[MS-PBEl] BaSrTiRuO6 (space group F-43m), +1.5% uniaxial strain along [111]: net magnetization = 0.2 μB/atom
[GGA-PBEsol] TiCrPd4 (space group C2/m, No. 12) (remark: not the ground state): ΔHf = -0.3 eV/atom